DFT results

At the harmonic transition-state theory on rev-vdW-DF2 level, the reaction Ru(EtCp)(dmpd)* → Ru(dmpd)* + (EtCp)* on Ru(0001) precovered with 0.6 (EtCp) per nm² (1.59 nm² cell, dmpd: 2,4-dimethylpentadienyl) (remark: this method missed its lab check on clean surfaces' barriers; any barrier to entering the layer is left out; DFT didn't follow the whole path; the saddle is mainly another motion than the bond's breaking; may be too fast, as any rise to the separated fragments isn't counted) shows a log10 of the reactive sticking coefficient at 300 °C, neglecting site blocking by the layer of -2.3.

At the harmonic transition-state theory on r2SCAN+rVV10//rev-vdW-DF2 level, the decomposition of surface-bound MoO₂Cl₂ to surface-bound MoO₂Cl and Cl on Mo(110) with 6.2 coadsorbed O atoms per nm² (A = 1.12 nm²) (remark: the same calculation in rev-vdW-DF2 missed its lab check on clean surfaces' barriers; the layer rearranges into a higher form than its reference, and a lower one may exist; no saddle, and the path may rise further; may be too fast, as any rise to the separated fragments isn't counted) shows a log10 of the reactive sticking coefficient at 300 °C, neglecting site blocking by the layer of 0.0.